First-principles data

Task: estimate the r2SCAN+rVV10 result for the reaction Si-O + H2S → Si-SH + H-O of one molecule with one Si-O bond in glassy SiO2 (at one 1.64 Å bond picked for a low product, with the attacked Si bonded to 4 O, and the leaving O to 2 Si at an angle of 128° to the bond, in the product) (remark: a learned potential made the glass).
Answer: interatomic distance from the attacked Si center to the leaving-group O 2.86 Å, Si–S_mol distance at the attacked Si 2.11 Å, interatomic distance between the reacting molecule's S and the migrating H 3.44 Å and distance d(O–H) between the leaving and transferred atoms 0.97 Å

Q: What does r2SCAN+rVV10 give for the reaction Si-O + NH3 → Si-NH2 + H-O of one molecule with one Si-O bond in porous OSG (SiCOH) with CH3/Si = 2/3 (Si27C18O45H54 cell) (initial state with the molecule adjacent, one site selected for a low TS, site geometry: d(Si–O) = 1.64 Å, ∠Si–O–Si = 131°, neighbors: 3 O + 1 C (attacked Si), 2 Si (leaving O)) (remark: the glass is a bond-switching model)?
A: The interatomic distance from the attacked Si center to the leaving-group O is 1.64 Å, the Si–N_mol distance at the attacked Si is 3.52 Å, the interatomic distance between the reacting molecule's N and the migrating H is 1.02 Å and the distance d(O–H) between the leaving and transferred atoms is 4.31 Å.